Within DFT-PBEsol, hexagonal WMoCo₆ in P6̄m2 (ε_biax = -1% in the (0001) plane) is found to have a magnetic moment of 0.2 Bohr magnetons per atom.